Calculated properties

Sc3CuPt in P2/m, No. 10, superlattice with a 1 + 1 repeat by PET-MAD-S 1.6 (machine-learned potential) -> B_0 88 GPa
LiCoIrSi in F-43m, 1 + 1 superlattice by PBEsol+DMFT -> largest screened d-shell local moment in the paramagnetic phase 0.112 μB, largest unscreened (instantaneous) d-shell local moment 1.347 μB, m*/m_band 1.273